Simulation summary

COOH/Rh(111) (methylcyclopentadienyl precoverage 1.9 nm⁻²) (1.57 nm² cell) was studied in optB88-vdW//rev-vdW-DF2 (remark: the same calculation in rev-vdW-DF2 missed its lab check on clean surfaces; the clean surface's cell may differ in width), where its change in E_ads with respect to the pristine surface (positive = less strongly bound) equals -0.15 eV.
Within r2SCAN molecular dynamics, the recoil ejection of F from the surface of amorphous InGaZnO4 loaded with 1.7 nm⁻² HF, starting from the bare surface (kick along the outward normal to the F atom, which has 1 F-Ga bond to the surface and lies 0.36 Å below the highest atom, 1.16 nm² cell at 0 K, one trajectory after a recoil of 6.48 eV) (remark: a learned potential made the glass) is found to have an atomic-sphere magnetic moment of the F at t = 6.85 fs of 0.00 μB, an atomic-sphere magnetic moment of the F at t = 14.69 fs of 0.00 μB, an atomic-sphere magnetic moment of the F at t = 23.61 fs of 0.00 μB, an atomic-sphere magnetic moment of the F at t = 34.11 fs of 0.36 μB, an atomic-sphere magnetic moment of the F at t = 46.11 fs of 0.45 μB and an atomic-sphere magnetic moment of the F at t = 59.61 fs of 0.50 μB.
Within TASK on r2SCAN geometries, selenium-doped silicon (Fd-3m) with a substitutional dopant concentration of 7.7×10²⁰ cm⁻³ (1.56 at.%) (periodic array of neutral dopants, at the undoped r2SCAN lattice, no spin-orbit coupling) (remark: not checked against measurements; its carriers are neither clearly free nor bound) is found to have a calculated mean in-gap impurity-band position ⟨E_IB⟩ − E_VBM of 0.98 eV, a calculated low-energy edge of the impurity band in the forbidden gap, measured from the VB top of 0.52 eV, a calculated upper limit of the impurity-induced band of gap states above the valence band maximum (VBM) of 1.16 eV, a fractional occupancy f of the in-gap impurity band of 93 %, a Se contribution to the impurity band in the band gap of 14 % and a proportion of the impurity-induced gap states on the selenium atom's nearest neighbours of 37 %.
Within DFT-HSE06, V_O near the a-SiO2/β-Ga2O3(-201) interface (1.7 Å into the β-Ga2O3 from interface 2, at a site bonded to 3 Ga) (remark: one site in one model; a metastable level; a nearby site is lower; a lower state of another sort isn't counted; includes a wider rearrangement of the stack; not converged with the cell's size; this method missed its lab check; includes rebonding) is found to have a vertical level above valence band of β-Ga2O3 (charge +1 to +2) of 1.23 eV, a structural relaxation energy after vertical charging, q = +1 to q = +2 of 1.76 eV and a ΔQ (+2/+1) of 12.3 amu^½ Å.